- Cu3NbS4 (110) on a Cr2O3 (01-12) substrate: r2SCAN+rVV10 with HSE06 band edges valence band offset ΔE_v (positive if lower in Cr2O3) 1.30 eV, conduction band offset ΔE_c (positive if lower in Cr2O3) -0.667 eV
- BaHBr (101) on a rhombohedral BaTiO3 (11-20) substrate: r2SCAN+rVV10 with HSE06 band edges valence band offset ΔE_v (positive if lower in BaTiO3) 1.16 eV, conduction band offset ΔE_c (positive if lower in BaTiO3) 1.58 eV